r2SCAN+rVV10 gives a surface N atom (bonded to N and 2 Si; 4.0 Å below the adsorbate-free surface's top heavy atom) beside reacted XeF2 (split into Xe (with no bond to the surface) and 2 × F (on Si)) on amorphous Si$_3$N$_4$ with areal densities of 4.3 × 10¹⁴ NH$_2$/cm² and 4.3 × 10¹⁴ NH/cm² (coverage = 0.86/nm2) (remark: one small patch, and a learned potential made the glass; the surface is metastable, as it has a lower form; other products may be lower) a d(N–N) of 1.47 Å, a smallest bonded N–Si distance of 1.71 Å and a longest N-Si bond distance of 1.79 Å.